Simulation summary

reaction CHFCl(g) → CFCl(g) + H(g) by ωB97M-V//ωB97X-D3(BJ) (remark: not checked against measurements) → bond dissociation energy at 0 K 3.16 eV